First-principles data

InGaZnO4 in the amorphous state, O atom (bonded to 1 Ga and 3 Zn; 3.09 Å from the defect) at an O vacancy holding one H (charge +1; as H on metal; the missing O was bonded to 1 Ga and 2 Zn; nearest metals Ga at 1.7 Å, Zn at 2.2 Å, Zn at 2.3 Å, Ga at 3.2 Å and Ga at 3.4 Å)
functional: HSE06 on r²SCAN geometries
remark: such values missed their lab check; a learned potential made the glass
¹⁷O quadrupole coupling constant (C_Q): -2.50 MHz